Calculated properties

With LAK, we obtain for Al2AsSb (R3m) (+1% uniaxial strain along [11-20]) a strain energy of 0.830 meV atom⁻¹ and a uniaxial stress (+ tensile, − compressive) of 0.982 GPa. Calculations on KCaI2Br (Cmcm) with hybrid DFT (HSE06) yield an atomic volume of 38.5 Å^3/atom. With DFT (r2SCAN), we obtain for RhZnSn (F-43m) (on the lattice of AgZnSn) a calculated VBM–CBM gap of 0.00 eV. With DFT (LDA), we obtain for BiSbSTe2 (P2/m) an atomic volume of 29.0 Å^3/atom.